Computed values

Crystal, System, Method, Remark, log10 uptake rate on W(110) minus log10 uptake rate on SiO2 at 150 °C
clean (110) surface of tungsten in comparison with amorphous SiO2 bearing 4.1 OH per square nanometer, "initial uptake of HfCl4 after the inhibitor benzotriazole (100 Pa; a full layer wherever it stays), at 10 Pa precursor", transition-state theory on optB88-vdW//r2SCAN+rVV10 (no better than guessing on published processes), "r2SCAN+rVV10 missed its lab check on sticking probabilities; first steps on ideal surfaces, not a film's selectivity; one patch of a glass that a learned potential made; the slab has a lower form; this approach missed its lab check on selectivity; uptake on SiO2 may be too low; uptake on W(110) may be too high", 0.0